Relaxed structures from a DFT study of an ordered monolayer of the alcohol C18H38O (R-OH → RO* + ½ H2, R = octadecyl) on bare Co(0001)

They can include metastable forms, forms that only their symmetry keeps from distorting, and reference structures, such as a clean host or a free molecule. Many lattices were held, and may come from another functional. Learned potentials proposed many of the starting structures, and made any amorphous part.

A slab (36 C, 28 Co, 74 H and 2 O atoms, net moment 45.9 μB), relaxed in rev-vdW-DF2 with the first 14 atoms held:
140
Lattice="-8.6217 -2.1333 0 0 -4.2666 0 0 0 48" pbc="T T F"
Co -6.158 -4.978 1
Co -3.695 -4.978 1
Co -7.39 -2.844 1
Co -4.927 -2.844 1
Co -2.463 -2.844 1
Co 0 -2.844 1
Co -1.232 -0.711 1
Co -7.39 -5.689 3.001
Co -6.158 -3.556 3.001
Co -3.695 -3.555 3.001
Co -1.232 -3.555 3.001
Co -4.927 -1.422 3.001
Co -2.463 -1.422 3.001
Co 0 -1.422 3.001
Co -6.144 -4.972 5.029
Co -3.687 -4.98 5.032
Co -7.387 -2.86 5.006
Co -2.47 -2.853 5.04
Co -4.927 -2.837 5.04
Co -0.005 -2.834 5.032
Co -1.218 -0.706 5.037
Co -7.386 -5.728 6.906
Co -6.174 -3.556 7.003
Co -3.717 -3.554 6.999
Co -8.586 -3.542 7.034
Co -1.225 -3.549 6.998
Co -4.926 -1.409 7.003
Co -2.441 -1.421 6.964
O -1.232 -2.13 8.397
O -5.037 -4.313 8.466
H -6.588 -5.019 9.628
C -5.66 -4.429 9.759
H -2.577 -2.655 9.848
C -1.651 -2.054 9.76
H -1.914 -1.001 9.979
H -5.958 -3.414 10.092
H -0.254 -3.55 10.44
H -4.414 -1.789 10.389
C -4.777 -5.097 10.8
H -8.375 -4.008 10.785
C -0.624 -2.556 10.76
H -3.885 -4.473 10.997
H -6.427 -1.726 11.865
H -2.176 -3.31 12.043
C -5.557 -5.346 12.094
C -1.295 -2.643 12.13
H -1.703 -1.649 12.401
H -5.983 -4.39 12.459
H -4.283 -2.663 12.847
H -8.586 -6.251 12.992
C -4.741 -1.725 13.217
C -0.426 -3.151 13.275
H -8.209 -4.585 13.457
H -3.896 -1.062 13.49
H -6.412 -2.701 14.18
H -2.098 -4.003 14.33
C -5.58 -2.026 14.462
C -1.245 -3.329 14.55
H -6.06 -5.358 14.812
H -1.699 -2.359 14.833
H -4.312 -3.587 15.274
H -8.601 -2.708 15.437
C -4.801 -2.655 15.62
C -0.468 -3.893 15.735
H -3.978 -1.977 15.922
H -8.268 -5.335 16.008
H -6.502 -3.639 16.524
H -2.185 -0.552 16.657
C -5.681 -2.961 16.833
C -1.357 -4.141 16.95
H -6.176 -2.029 17.169
H -1.841 -3.192 17.253
H -4.44 -4.521 17.684
H -0.121 -1.414 17.832
C -4.936 -3.588 18.014
C -0.62 -0.475 18.143
H -4.12 -2.911 18.335
H -8.428 -6.191 18.457
H -6.662 -4.564 18.881
H -2.352 -1.433 19.008
C -5.844 -3.89 19.208
C -1.534 -0.757 19.331
H -6.341 -2.956 19.535
H -2.029 -4.084 19.646
H -4.626 -1.191 20.074
H -0.316 -2.315 20.206
C -5.119 -4.52 20.398
C -0.812 -1.377 20.524
H -4.301 -3.848 20.726
H -8.619 -2.835 20.852
H -6.858 -5.484 21.256
H -2.555 -2.337 21.371
C -6.038 -4.814 21.585
C -1.736 -1.669 21.705
H -6.53 -3.877 21.91
H -2.228 -0.731 22.027
H -4.829 -2.12 22.456
H -0.528 -3.241 22.571
C -5.321 -5.448 22.778
C -1.021 -2.304 22.895
H -4.502 -4.779 23.111
H -0.203 -1.636 23.231
H -7.064 -2.143 23.629
H -2.769 -3.263 23.732
C -6.245 -5.741 23.961
C -1.949 -2.6 24.072
H -6.738 -4.803 24.283
H -2.438 -1.662 24.399
H -5.035 -3.042 24.839
H -0.745 -4.179 24.932
C -5.533 -2.106 25.158
C -1.24 -3.245 25.261
H -4.719 -1.434 25.496
H -0.423 -2.579 25.607
H -7.274 -3.081 25.998
H -2.985 -4.221 26.084
C -6.465 -2.401 26.334
C -2.173 -3.551 26.431
H -6.97 -5.733 26.644
H -2.673 -2.619 26.756
H -5.244 -3.949 27.237
H -0.956 -0.851 27.297
C -5.758 -3.016 27.542
C -1.466 -4.191 27.625
H -4.957 -2.331 27.884
H -0.662 -3.516 27.979
H -7.487 -4.013 28.368
H -3.198 -0.931 28.429
C -6.699 -3.315 28.71
C -2.405 -4.514 28.787
H -7.225 -2.387 28.999
H -2.924 -3.591 29.104
H -5.47 -4.839 29.679
H -1.168 -1.8 29.698
C -5.989 -3.899 29.931
C -1.691 -0.873 29.985
H -5.232 -3.198 30.323
H -0.938 -4.451 30.403
H -6.698 -4.114 30.746
H -2.398 -1.123 30.792

A slab (36 C, 28 Co, 74 H and 2 O atoms, net moment 46.1 μB), relaxed in rev-vdW-DF2 with the first 14 atoms held:
140
Lattice="-8.6217 -2.1333 0 0 -4.2666 0 0 0 48" pbc="T T F"
Co -6.158 -4.978 1
Co -3.695 -4.978 1
Co -7.39 -2.844 1
Co -4.927 -2.844 1
Co -2.463 -2.844 1
Co 0 -2.844 1
Co -1.232 -0.711 1
Co -7.39 -5.689 3.001
Co -6.158 -3.556 3.001
Co -3.695 -3.555 3.001
Co -1.232 -3.555 3.001
Co -4.927 -1.422 3.001
Co -2.463 -1.422 3.001
Co 0 -1.422 3.001
Co -6.164 -4.976 5.014
Co -3.668 -4.988 5.021
Co -4.926 -2.855 4.987
Co -7.395 -2.837 5.029
Co -2.451 -2.837 5.054
Co -0.017 -2.843 5.066
Co -1.233 -0.707 5.068
Co -3.728 -3.601 6.93
Co -4.929 -1.451 6.895
Co -7.385 -5.655 6.992
Co -8.593 -3.492 7.012
Co -6.13 -3.538 6.96
Co -1.256 -3.585 7.071
Co -2.479 -1.448 7.059
O -7.268 -4.26 8.395
O -2.152 -2.641 8.604
H -3.784 -3.884 9.101
C -3.141 -3.081 9.554
H -5.818 -4.985 9.668
C -6.738 -4.369 9.723
H -3.813 -2.23 9.781
H -6.444 -3.357 10.067
H -8.131 -5.92 10.195
H -1.818 -4.438 10.57
C -7.738 -4.999 10.666
H -8.6 -4.318 10.784
C -2.518 -3.622 10.833
H -1.921 -2.819 11.3
H -4.099 -4.995 11.401
C -3.57 -4.123 11.829
H -6.245 -1.735 11.865
C -7.104 -5.317 12.018
H -4.343 -3.342 11.977
H -6.678 -4.396 12.461
H -8.519 -2.593 12.549
C -8.079 -5.95 13.003
H -2.169 -0.98 13.038
C -2.978 -4.506 13.189
H -0.304 -3.125 13.173
H -2.493 -3.616 13.635
H -4.454 -1.718 13.753
C -3.995 -5.072 14.18
H -6.593 -2.73 14.177
H -4.824 -4.35 14.311
C -7.445 -2.041 14.344
H -7.01 -5.398 14.8
H -0.237 -1.458 14.862
C -8.428 -2.678 15.319
H -2.547 -1.841 15.411
H -0.66 -4.123 15.477
C -3.39 -1.136 15.547
H -2.948 -4.485 15.983
H -4.822 -2.657 16.106
H -6.954 -3.717 16.514
C -4.388 -1.735 16.539
H -5.237 -5.303 16.672
C -7.81 -3.031 16.669
H -7.384 -2.118 17.127
H -0.604 -2.45 17.181
C -0.18 -1.534 17.638
H -2.927 -2.752 17.771
H -1.036 -0.847 17.784
C -3.779 -2.058 17.905
H -3.35 -1.135 18.343
H -5.199 -3.594 18.451
H -7.334 -4.696 18.849
C -4.774 -2.671 18.891
C -8.193 -4.011 18.995
H -5.63 -1.98 19.025
H -0.987 -3.431 19.506
H -7.773 -3.095 19.451
C -0.566 -2.513 19.962
H -3.312 -3.685 20.122
H -1.424 -1.827 20.102
C -4.168 -2.996 20.257
H -3.745 -2.073 20.7
H -5.583 -4.541 20.793
H -7.724 -5.669 21.183
C -5.162 -3.618 21.237
C -8.584 -4.985 21.323
H -6.022 -2.932 21.373
H -1.381 -4.403 21.836
H -8.166 -4.066 21.777
C -0.961 -3.483 22.289
H -1.818 -2.795 22.425
H -3.7 -4.634 22.466
C -4.557 -3.946 22.602
H -4.135 -3.023 23.048
H -5.971 -5.494 23.131
H -8.126 -2.372 23.52
C -5.552 -4.572 23.578
H -6.413 -3.886 23.713
C -0.363 -3.817 23.654
H -8.564 -5.031 24.104
H -1.786 -1.095 24.177
C -1.365 -4.44 24.624
H -2.22 -3.749 24.755
H -4.098 -1.326 24.814
C -4.953 -4.902 24.946
H -4.531 -3.981 25.395
H -6.376 -2.177 25.458
C -5.96 -5.523 25.911
H -8.529 -3.322 25.858
H -6.819 -4.835 26.032
C -0.764 -0.499 25.991
H -0.34 -3.843 26.431
H -2.189 -2.036 26.532
C -1.76 -1.114 26.972
H -2.613 -4.688 27.108
H -4.539 -2.293 27.176
C -5.387 -1.591 27.289
H -4.964 -4.941 27.745
H -6.844 -3.107 27.758
C -6.428 -2.198 28.228
H -0.301 -2.134 28.197
H -7.276 -5.761 28.324
C -1.153 -1.443 28.337
H -0.727 -0.523 28.778
H -2.594 -2.982 28.899
C -2.156 -2.057 29.311
H -2.987 -1.363 29.516
H -5.066 -3.263 29.562
C -5.896 -2.54 29.618
H -5.519 -1.642 30.134
H -6.683 -2.983 30.249
H -1.686 -2.31 30.274

A slab (36 C, 28 Co, 74 H and 2 O atoms, net moment 46.1 μB), relaxed in rev-vdW-DF2 with the first 14 atoms held:
140
Lattice="-8.6217 -2.1333 0 0 -4.2666 0 0 0 48" pbc="T T F"
Co -6.158 -4.978 1
Co -3.695 -4.978 1
Co -7.39 -2.844 1
Co -4.927 -2.844 1
Co -2.463 -2.844 1
Co 0 -2.844 1
Co -1.232 -0.711 1
Co -7.39 -5.689 3.001
Co -6.158 -3.556 3.001
Co -3.695 -3.555 3.001
Co -1.232 -3.555 3.001
Co -4.927 -1.422 3.001
Co -2.463 -1.422 3.001
Co 0 -1.422 3.001
Co -8.606 -4.98 5.013
Co -6.15 -4.988 5.03
Co -7.375 -2.838 5.019
Co -4.91 -2.848 5.032
Co -2.474 -2.832 5.036
Co -1.247 -0.714 5.021
Co -3.695 -4.974 5.076
Co -6.154 -3.572 6.947
Co -1.193 -3.508 6.921
Co -0.008 -1.39 6.911
Co -7.424 -5.704 7.004
Co -3.656 -3.536 7.041
Co -4.921 -1.476 7.013
Co -2.445 -1.386 7.044
O -6.214 -4.947 8.379
O -3.004 -4.601 8.612
H -1.297 -3.4 8.973
C -2.014 -4.088 9.51
H -7.225 -3.524 9.462
C -6.488 -4.326 9.652
H -1.405 -0.666 9.894
H -5.553 -3.853 10.001
H -7.838 -5.899 10.177
H -3.374 -2.595 10.201
C -2.66 -3.315 10.644
C -7.061 -5.29 10.673
H -6.279 -1.718 11.03
H -1.879 -2.715 11.147
H -4.077 -4.867 11.161
H -8.475 -3.855 11.427
C -3.339 -4.221 11.668
C -7.686 -4.517 11.835
H -2.582 -0.641 12.096
H -6.935 -3.841 12.285
H -4.801 -2.797 12.375
H -0.395 -3.968 12.469
C -4.01 -3.448 12.796
C -8.294 -5.397 12.923
H -3.276 -2.761 13.259
H -7.505 -6.027 13.377
H -5.342 -5.035 13.417
H -1.154 -1.821 13.549
C -4.612 -4.343 13.876
C -0.371 -2.452 14.013
H -3.818 -4.987 14.303
H -8.27 -3.88 14.465
H -6.079 -2.915 14.563
H -1.73 -4.005 14.659
C -5.288 -3.558 14.995
C -0.999 -3.308 15.11
H -4.557 -2.864 15.449
H -6.624 -5.136 15.629
H -0.219 -3.948 15.567
H -2.468 -1.856 15.75
C -5.895 -4.439 16.083
C -1.683 -2.492 16.205
H -5.104 -5.077 16.521
H -0.953 -1.79 16.649
H -7.365 -3.002 16.749
H -3.035 -4.045 16.865
C -6.575 -3.642 17.191
C -2.3 -3.348 17.309
H -5.845 -2.945 17.642
H -7.918 -5.21 17.834
H -1.514 -3.988 17.755
H -3.761 -1.895 17.968
C -7.186 -4.514 18.284
C -2.973 -2.535 18.413
H -6.397 -5.153 18.724
H -2.237 -1.836 18.854
H -0.028 -0.937 18.948
H -4.319 -4.093 19.079
C -7.86 -3.71 19.39
C -3.583 -3.393 19.519
H -7.126 -3.012 19.835
H -2.793 -4.031 19.962
H -0.583 -3.139 20.046
H -5.04 -1.939 20.183
C -8.468 -4.576 20.49
C -4.252 -2.58 20.625
H -7.678 -5.215 20.929
H -3.513 -1.883 21.063
H -1.302 -0.991 21.159
H -5.598 -4.134 21.299
C -0.513 -1.633 21.598
C -4.859 -3.435 21.735
H -8.396 -3.072 22.039
H -4.07 -4.074 22.176
H -1.86 -3.19 22.261
H -6.312 -1.979 22.401
C -1.119 -2.496 22.701
C -5.522 -2.619 22.841
H -0.329 -3.138 23.136
H -4.781 -1.921 23.275
H -2.569 -1.043 23.381
H -6.869 -4.168 23.526
C -1.777 -1.685 23.814
C -6.126 -3.471 23.956
H -1.034 -0.99 24.248
H -5.335 -4.11 24.395
H -3.123 -3.235 24.493
H -7.579 -2.017 24.625
C -2.372 -2.547 24.925
C -6.781 -2.647 25.063
H -1.579 -3.195 25.344
H -6.038 -1.941 25.48
H -3.816 -1.103 25.637
H -8.11 -4.197 25.785
C -3.01 -1.739 26.053
C -7.366 -3.488 26.197
H -2.262 -1.039 26.469
H -6.566 -4.114 26.637
H -4.333 -3.293 26.757
H -0.208 -4.179 26.854
C -3.576 -2.605 27.177
C -8.015 -2.649 27.297
H -2.772 -3.252 27.574
H -7.277 -1.921 27.676
H -5.015 -5.428 27.963
H -0.699 -2.062 28.126
C -4.192 -1.803 28.322
C -8.562 -3.469 28.464
H -3.445 -1.145 28.796
H -7.759 -4.037 28.961
H -4.601 -2.465 29.102
H -0.41 -0.688 29.222

A slab (18 C, 16 Co, 37 H and 1 O atoms, net moment 26.6 μB), relaxed in rev-vdW-DF2 with the first 8 atoms held:
72
Lattice="2.4633 4.2666 0 -4.9267 0 0 0 0 48" pbc="T T F"
Co -2.463 1.422 1
Co 0 1.422 1
Co -1.232 3.555 1
Co 1.232 3.555 1
Co -3.695 0.711 3.001
Co -1.232 0.711 3.001
Co -2.463 2.844 3.001
Co 0 2.844 3.001
Co -2.455 1.432 5.031
Co -0.006 1.429 5.031
Co -1.23 3.547 5.033
Co 1.234 3.557 5.021
Co -3.691 0.711 6.909
Co -1.233 0.7 7.006
Co -2.478 2.862 7.026
Co 0.024 2.852 7.014
O -1.215 2.128 8.398
C -1.078 1.944 9.815
H 0.674 3.165 9.86
H -0.584 0.967 9.977
H -2.092 1.891 10.257
H -0.794 4.01 10.391
C -0.252 3.046 10.458
H 0.593 1.718 11.934
C 0.095 2.708 11.91
H 1.914 3.872 11.969
H -0.832 2.592 12.505
H -1.96 0.448 12.624
C 1.007 3.728 12.588
H -3.006 2.32 13.949
C 1.424 3.31 13.999
H -4.14 0.202 14.052
H 0.521 3.16 14.622
C -0.106 0.035 14.688
H -0.607 1.02 14.767
H -1.619 2.861 15.994
H -2.76 0.742 16.126
C -2.12 3.846 16.077
H 1.917 3.676 16.714
C -3.644 0.564 16.77
H 0.779 1.546 16.866
C -3.18 0.095 18.148
H -0.213 3.38 18.051
H -1.357 1.26 18.194
C -2.237 1.077 18.841
H -1.599 4.183 18.793
H -2.742 2.057 18.945
H 1.204 3.889 20.112
C -1.766 0.603 20.215
H 0.055 1.771 20.264
H -2.645 0.418 20.862
C -0.825 1.585 20.91
H -1.332 2.564 21.015
H -4.776 0.129 22.18
C -0.356 1.109 22.284
H -3.461 2.276 22.346
H -1.238 0.921 22.928
C 0.581 2.089 22.985
H 0.074 3.068 23.09
H -3.38 0.628 24.256
C -3.887 1.607 24.361
H -2.063 2.769 24.447
H 0.153 1.416 24.995
C -2.956 2.583 25.076
H 1.465 3.564 25.174
H -2 1.127 26.355
C -2.514 2.102 26.458
H -0.69 3.291 26.585
H -3.408 1.907 27.077
C -1.6 3.092 27.174
H -2.11 4.058 27.329
H -1.287 2.718 28.162

A slab (18 C, 16 Co, 37 H and 1 O atoms, net moment 26.6 μB), relaxed in rev-vdW-DF2 with the first 8 atoms held:
72
Lattice="-4.9267 0 0 0 -4.2666 0 0 0 48" pbc="T T F"
Co -2.463 -2.844 1
Co 0 -2.844 1
Co -3.695 -0.711 1
Co -1.232 -0.711 1
Co -3.695 -3.555 3.001
Co -1.232 -3.555 3.001
Co -2.463 -1.422 3.001
Co 0 -1.422 3.001
Co -2.466 -2.861 5.006
Co -0.004 -2.837 5.049
Co -3.705 -0.707 5.03
Co -1.231 -0.705 5.032
Co -2.468 -1.46 6.914
Co -3.678 -3.557 7.011
Co -1.261 -3.546 7.016
Co -0.005 -1.415 7.004
O -0.007 -4.248 8.401
C -4.854 -4.023 9.814
H -1.891 -3.187 9.86
H -4.299 -3.078 9.969
H -4.263 -0.577 10.265
H -1.827 -0.62 10.38
C -1.301 -3.915 10.453
C -1.194 -3.452 11.907
H -0.582 -2.53 11.942
H -3.094 -2.431 11.963
H -0.641 -4.205 12.503
H -3.153 -4.089 12.58
C -2.537 -3.17 12.573
C -2.393 -2.635 13.997
H -1.754 -1.731 13.982
H -4.267 -1.56 14.042
H -1.851 -3.378 14.616
H -4.362 -3.199 14.697
C -3.722 -2.296 14.666
H -2.925 -0.832 16.044
C -3.564 -1.735 16.078
H -0.515 -0.667 16.122
H -3.015 -2.468 16.703
H -0.597 -2.297 16.798
C -4.889 -1.392 16.752
H -4.092 -4.173 18.11
H -1.682 -4.015 18.194
C -4.728 -0.812 18.156
H -4.174 -1.535 18.788
C -1.126 -0.467 18.829
H -1.758 -1.374 18.882
C -0.966 -4.145 20.229
H -0.336 -3.235 20.177
H -2.851 -3.086 20.272
C -2.291 -3.804 20.905
H -0.406 -0.594 20.864
H -2.92 -0.447 20.958
C -2.126 -3.217 22.306
H -1.495 -2.309 22.252
H -4.011 -2.157 22.355
H -1.566 -3.935 22.937
H -4.077 -3.784 23.043
C -3.449 -2.874 22.987
H -2.65 -1.376 24.329
C -3.276 -2.287 24.387
H -0.237 -1.233 24.455
H -2.707 -3.003 25.013
H -0.295 -2.862 25.135
C -4.595 -1.952 25.079
H -3.79 -0.461 26.42
C -4.417 -1.37 26.481
H -1.399 -0.323 26.56
H -3.85 -2.087 27.103
C -0.813 -1.035 27.164
H -1.43 -1.939 27.297
H -0.659 -0.584 28.157

A slab (18 C, 16 Co, 37 H and 1 O atoms, net moment 26.7 μB), relaxed in rev-vdW-DF2 with the first 8 atoms held:
72
Lattice="-4.9267 0 0 0 -4.2666 0 0 0 48" pbc="T T F"
Co -2.463 -2.844 1
Co 0 -2.844 1
Co -3.695 -0.711 1
Co -1.232 -0.711 1
Co -3.695 -3.555 3.001
Co -1.232 -3.555 3.001
Co -2.463 -1.422 3.001
Co 0 -1.422 3.001
Co -4.926 -2.86 5.04
Co -2.463 -2.851 5.038
Co -3.687 -0.708 5.035
Co -1.239 -0.709 5.036
Co 0 -1.4 6.928
Co -3.737 -3.585 7.035
Co -1.188 -3.583 7.033
Co -2.465 -1.43 6.988
O -2.458 -2.847 8.377
H -4.104 -1.373 9.748
C -2.4 -2.669 9.797
H -1.62 -1.914 10.005
H -4.472 -3.038 10.247
H -2.079 -3.629 10.253
C -3.736 -2.221 10.364
C -3.614 -1.794 11.827
H -0.483 -0.591 11.834
H -2.899 -0.952 11.899
H -3.171 -2.618 12.423
H -0.71 -2.233 12.457
C -0.011 -1.375 12.461
H -4.097 -4.244 13.88
H -1.686 -3.975 13.919
C -4.777 -0.851 13.887
H -4.272 -1.62 14.505
H -1.838 -1.339 14.586
C -1.168 -0.459 14.55
H -0.338 -3.268 15.917
C -0.991 -4.16 15.959
H -2.853 -3.062 16.006
C -2.308 -3.791 16.638
H -0.452 -0.633 16.584
H -2.956 -0.42 16.694
C -2.124 -3.207 18.037
H -1.484 -2.306 17.978
H -4.002 -2.135 18.093
H -1.567 -3.93 18.665
C -3.438 -2.849 18.727
H -4.073 -3.753 18.799
H -2.617 -1.341 20.043
C -3.248 -2.248 20.118
H -0.204 -1.185 20.186
H -2.678 -2.958 20.749
C -4.559 -1.894 20.816
H -0.262 -2.801 20.897
H -3.729 -0.382 22.123
C -4.358 -1.289 22.205
H -1.315 -0.228 22.291
H -3.781 -1.999 22.831
C -0.736 -0.937 22.916
H -1.364 -1.845 23.002
H -4.822 -3.691 24.215
C -0.522 -0.333 24.303
H -2.4 -3.533 24.418
H -4.863 -1.042 24.921
C -1.819 -4.251 25.03
H -2.449 -0.891 25.109
H -0.958 -2.764 26.338
C -1.594 -3.664 26.423
H -3.481 -2.581 26.564
H -1.017 -0.119 27.032
C -2.891 -3.31 27.145
H -3.521 -4.202 27.29
H -2.699 -2.869 28.136

A slab (18 C, 20 Co, 37 H and 1 O atoms, net moment 32.9 μB), relaxed in rev-vdW-DF2 with the first 10 atoms held:
76
Lattice="-6.1583 -2.1333 0 0 -4.2666 0 0 0 48" pbc="T T F"
Co -3.695 -4.978 1
Co -4.927 -2.844 1
Co -2.463 -2.844 1
Co 0 -2.844 1
Co -1.232 -0.711 1
Co -4.927 -5.689 3.001
Co -3.695 -3.555 3.001
Co -1.232 -3.555 3.001
Co -2.463 -1.422 3.001
Co 0 -1.422 3.001
Co -3.7 -4.983 5.012
Co -2.446 -2.851 5.017
Co -4.921 -2.839 5.041
Co -1.227 -0.703 5.048
Co -6.157 -4.974 5.057
Co -3.664 -3.585 6.938
Co -2.482 -1.45 6.939
Co -4.89 -5.676 7.018
Co -6.155 -3.534 6.994
Co -1.259 -3.543 7.052
O -6.13 -2.127 8.403
H -4.461 -3.772 9.532
C -5.992 -2.304 9.822
H -3.851 -2.136 9.811
C -4.617 -2.861 10.149
H -0.635 -0.857 10.158
H -6.154 -5.589 10.309
H -2.839 -4.632 11.247
C -4.412 -3.199 11.623
H -2.261 -2.995 11.574
H -5.167 -3.943 11.947
C -3.011 -3.747 11.891
H -4.584 -2.3 12.248
H -1.182 -1.273 12.971
H -0.622 -3.896 13.307
C -2.772 -4.123 13.351
C -1.366 -4.657 13.615
H -3.516 -4.882 13.663
H -2.955 -3.239 13.994
H -5.679 -4.304 14.706
H -5.139 -2.656 15.049
C -1.129 -0.77 15.076
C -5.879 -3.425 15.35
H -1.868 -1.538 15.38
H -1.326 -4.157 15.719
H -4.03 -5.194 16.454
C -5.65 -3.804 16.812
H -3.503 -3.543 16.804
C -4.24 -4.317 17.097
H -0.229 -2.443 17.109
H -5.858 -2.927 17.455
H -2.396 -1.817 18.218
C -4.023 -4.697 18.561
H -1.875 -4.431 18.571
H -4.76 -5.472 18.852
C -2.614 -0.94 18.859
H -4.239 -3.821 19.203
H -0.773 -2.7 20.012
C -2.409 -1.317 20.325
H -0.263 -1.043 20.359
H -3.147 -2.094 20.609
C -1.002 -1.819 20.643
H -2.637 -4.706 20.963
H -5.329 -5.697 21.832
C -0.815 -2.184 22.115
H -4.828 -4.037 22.177
H -1.554 -2.961 22.395
C -5.569 -4.813 22.456
H -1.053 -1.303 22.742
H -3.729 -2.29 23.669
C -5.396 -5.172 23.933
H -3.236 -4.891 24.046
H -6.138 -5.947 24.205
C -3.989 -1.399 24.266
H -5.638 -4.289 24.552
H -3.892 -1.668 25.329

A slab (18 C, 20 Co, 37 H and 1 O atoms, net moment 32.9 μB), relaxed in rev-vdW-DF2 with the first 10 atoms held:
76
Lattice="-6.1583 -2.1333 0 0 -4.2666 0 0 0 48" pbc="T T F"
Co -3.695 -4.978 1
Co -4.927 -2.844 1
Co -2.463 -2.844 1
Co 0 -2.844 1
Co -1.232 -0.711 1
Co -4.927 -5.689 3.001
Co -3.695 -3.555 3.001
Co -1.232 -3.555 3.001
Co -2.463 -1.422 3.001
Co 0 -1.422 3.001
Co -4.908 -2.85 5.016
Co -0.004 -2.849 5.012
Co -1.227 -0.706 5.041
Co -3.688 -4.969 5.051
Co -2.462 -2.838 5.059
Co -4.944 -5.713 6.938
Co -6.124 -3.583 6.936
Co -1.195 -3.539 7.01
Co -2.455 -1.4 7.009
Co -3.72 -3.541 7.055
O -2.424 -4.248 8.409
H -0.118 -4.118 9.614
C -2.236 -4.287 9.832
H -0.692 -1.517 9.759
H -2.409 -3.266 10.225
C -0.833 -0.495 10.167
H -3.008 -4.955 10.264
H -4.539 -2.417 11.287
H -5.072 -4.071 11.601
C -0.499 -0.461 11.656
C -5.214 -3.021 11.926
H -0.653 -3.703 12.046
H -1.193 -1.111 12.225
H -2.685 -2.711 12.961
H -3.211 -4.343 13.387
C -4.795 -2.866 13.387
C -3.348 -3.275 13.647
H -4.937 -1.812 13.695
H -5.469 -3.46 14.035
H -0.792 -2.901 14.635
H -1.318 -4.514 15.123
C -2.9 -3.035 15.088
C -1.45 -3.437 15.347
H -3.033 -1.964 15.337
H -3.564 -3.587 15.781
H -5.04 -5.158 16.314
C -0.989 -3.15 16.775
H -5.567 -2.495 16.828
C -5.697 -5.681 17.036
H -1.12 -2.072 16.992
H -1.648 -3.68 17.49
H -3.122 -5.249 18.001
C -5.233 -5.375 18.458
H -3.651 -2.585 18.52
H -5.363 -4.294 18.663
C -3.782 -1.504 18.723
H -5.89 -5.896 19.181
H -1.209 -1.06 19.72
C -3.326 -1.194 20.147
H -1.742 -2.667 20.218
H -3.46 -4.379 20.348
C -1.878 -1.588 20.427
H -3.991 -1.714 20.864
H -5.479 -3.267 21.482
H -6.011 -4.886 21.939
C -1.445 -1.288 21.861
H -1.585 -4.476 22.069
C -0.001 -1.679 22.165
H -2.119 -1.817 22.563
H -3.612 -3.371 23.244
C -5.755 -3.537 23.613
H -4.133 -4.991 23.744
H -5.917 -2.466 23.836
C -4.305 -3.915 23.908
H -0.274 -1.959 24.289
H -4.024 -3.685 24.948

A slab (18 C, 20 Co, 37 H and 1 O atoms, net moment 33 μB), relaxed in rev-vdW-DF2 with the first 10 atoms held:
76
Lattice="-6.1583 -2.1333 0 0 -4.2666 0 0 0 48" pbc="T T F"
Co -3.695 -4.978 1
Co -4.927 -2.844 1
Co -2.463 -2.844 1
Co 0 -2.844 1
Co -1.232 -0.711 1
Co -4.927 -5.689 3.001
Co -3.695 -3.555 3.001
Co -1.232 -3.555 3.001
Co -2.463 -1.422 3.001
Co 0 -1.422 3.001
Co -6.152 -4.973 5.044
Co -3.701 -4.976 5.035
Co -2.474 -2.85 5.026
Co -1.217 -0.716 5.032
Co -4.929 -2.847 5.052
Co -1.26 -3.538 6.944
Co -2.434 -1.404 6.941
Co -4.925 -5.69 6.997
Co -3.654 -3.581 7.017
Co -0.042 -1.448 7.052
O -4.903 -2.848 8.384
H -3.176 -1.289 9.564
H -2.629 -2.956 9.787
C -4.76 -2.709 9.808
C -3.366 -2.214 10.15
H -5.536 -2.001 10.159
H -4.961 -3.696 10.27
H -1.561 -4.768 11.309
H -0.996 -2.161 11.536
C -3.144 -1.936 11.635
C -1.732 -1.419 11.907
H -3.882 -5.459 11.996
H -3.321 -2.856 12.226
H -6.042 -6.087 13.049
H -5.472 -3.479 13.285
C -1.463 -1.127 13.381
C -0.054 -0.604 13.647
H -2.202 -4.654 13.749
H -1.633 -2.045 13.976
H -4.361 -5.271 14.793
H -3.8 -2.663 15.043
C -5.949 -2.437 15.121
C -4.541 -1.917 15.395
H -0.531 -3.828 15.481
H -6.125 -3.353 15.72
H -2.69 -4.454 16.547
H -2.14 -1.847 16.809
C -4.289 -1.609 16.869
H -5.028 -5.127 17.218
C -2.879 -1.096 17.152
H -4.476 -2.52 17.472
H -1.029 -3.636 18.311
C -2.637 -5.05 18.627
H -0.488 -1.03 18.589
C -1.228 -4.54 18.919
H -3.376 -4.296 18.967
H -2.833 -1.69 19.232
H -5.544 -4.944 20.1
C -1.001 -4.22 20.396
H -5.01 -2.339 20.385
C -5.752 -5.847 20.706
H -1.742 -3.463 20.723
H -1.207 -0.857 21.003
H -3.928 -4.112 21.914
C -5.544 -5.527 22.185
H -3.394 -1.506 22.2
C -4.142 -5.018 22.515
H -0.131 -2.638 22.503
H -5.757 -2.164 22.788
H -2.315 -3.276 23.737
C -3.947 -4.699 23.998
H -1.78 -0.673 24.06
C -2.544 -4.186 24.316
H -4.699 -3.948 24.307
H -4.159 -5.605 24.596
H -2.429 -3.943 25.384
